Calculated properties

Within RPBE, a (100) slab of cubic Cu$_{3}$S$_{4}$ (Fd$\bar{3}$m) (slab: large) is found to have a hydrogen adsorption energy calculated with the RPBE functional of 0.01 eV.
Within r2SCAN+rVV10, a (120) slab of triclinic Ag$_{4}$Co$_{3}$ReTe$_{16}$ (P$\bar{1}$) is found to have a WF of 4.9 eV.